DFT results

At the PBEsol level, hexagonal Mg5Zn in P-6m2 shows a DOS within ~0.2 eV of EF of 0.398 states/eV per atom, a direction-averaged ωp of 6.918 eV, a Drude ħω_p (ab-plane component) of 6.690 eV, an intraband plasma energy for polarisation parallel to the c axis of 7.351 eV, a direction-averaged resistivity scaling figure of merit (ρ0λ) of 10.99 10⁻¹⁶ Ω m² and an in-plane ρ0 × λ (⊥ c) of 11.41 10⁻¹⁶ Ω m².

According to HSE06, tetragonal La2ScZn in P4mm (remark: doubtful: it relaxed to a cell whose proportions differ from the given one's by over 8%) has a DOS within ~0.2 eV of EF of 0.847 states/eV per atom, a Fermi-surface average of vF of 3.590 10⁵ m/s, a Voigt–Reuss–Hill shear modulus of 25.70 GPa, an isotropic Young's modulus in the Voigt–Reuss–Hill (VRH) scheme of 62.53 GPa, a C11 of 71.84 GPa and a C12 of 16.37 GPa.

At the MGGAC level, monoclinic Al4N2PSb in Pm (uniaxially strained by +1.5% along [001]) shows a DOS within ~0.2 eV of EF of 0.107 states/eV per atom.

At the PBEsol+SOC level, tetragonal Hf2MnFeRu4 in I4/mmm shows a DOS within ~0.2 eV of EF of 0.711 states/eV per atom, a maximum site-projected spin moment of 3.282 μ_B and a maximum on-site orbital magnetic moment (absolute value) of 0.096 μ_B.

According to rev-vdW-DF2, cubic TiAgSn in F-43m (with the lattice vectors of ScAgSn) has a DOS within ~0.2 eV of EF of 1.488 states/eV per atom, a Fermi-surface average of vF of 1.399 10⁵ m/s, a spin polarisation in the vicinity of the Fermi level of 72.57 % and a maximum site-projected spin moment of 0.656 μ_B.

According to PBEsol, tetragonal NiCuAl2 in P4/mmm (with the lattice vectors of NiPtAl2) has a DOS within ~0.2 eV of EF of 0.250 states/eV per atom, a Fermi-surface average of vF of 9.073 10⁵ m/s and a maximum site-projected spin moment of 0.000 μ_B.

At the PBEsol level, Ti2As in P4/nmm shows a DOS within ~0.2 eV of EF of 0.708 states/eV per atom.

At the PBEsol+D3(BJ) level, tetragonal Hg2SnGeSb4 in I-4 shows a DOS within ~0.2 eV of EF of 0.076 states/eV per atom.

According to HSE06, tetragonal V4MoAl in P4/mmm has a DOS within ~0.2 eV of EF of 0.533 states/eV per atom.

At the r²SCAN level, rock-salt titanium carbide (uniaxially strained by +2% along [111]) shows a DOS within ~0.2 eV of EF of 0.133 states/eV per atom, an E(ε) − E(0) of 5.370 meV/atom and a uniaxial stress (tension positive) of 8.830 GPa.

At the HSE06 level, NiAs-type aluminum phosphide (under 2 GPa pressure) shows a DOS within ~0.2 eV of EF of 0.099 states/eV per atom.

At the r²SCAN level, cubic V2MoCr in F-43m (biaxial ε∥ = +1.5%, (001) plane) shows a DOS within ~0.2 eV of EF of 0.908 states/eV per atom, a Fermi-surface average of vF of 4.731 10⁵ m/s, an E(ε) − E(0) of 6.838 meV/atom and a mean in-plane stress (negative in compression) of 5.631 GPa.

At the HISS level, orthorhombic cobalt monosilicide (CoSi) in Immm (shear strain of +3.38% between the [010] and [001] directions) shows a DOS within ~0.2 eV of EF of 0.154 states/eV per atom, a Fermi-surface average of vF of 6.096 10⁵ m/s, an E(ε) − E(0) of 6.156 meV/atom and a shear stress of 5.346 GPa.

At the r²SCAN level, orthorhombic YNi3Zn2 in Cmmm shows a DOS within ~0.2 eV of EF of 0.645 states/eV per atom, a direction-averaged ωp of 4.380 eV and a direction-averaged resistivity scaling figure of merit (ρ0λ) of 10.75 10⁻¹⁶ Ω m².

At the r²SCAN level, tetragonal TiCuAl in P4/nmm (with the lattice vectors of VCuAl) shows a DOS within ~0.2 eV of EF of 0.697 states/eV per atom, a direction-averaged ωp of 4.099 eV, a Drude ħω_p (ab-plane component) of 4.445 eV, an intraband plasma energy for polarisation parallel to the c axis of 3.299 eV, a direction-averaged resistivity scaling figure of merit (ρ0λ) of 12.16 10⁻¹⁶ Ω m² and an in-plane ρ0 × λ (⊥ c) of 10.67 10⁻¹⁶ Ω m².

At the MS2 level, orthorhombic In4NAs3 in Amm2 (biaxial ε∥ = -0.75%, (001) plane) shows a DOS within ~0.2 eV of EF of 0.146 states/eV per atom.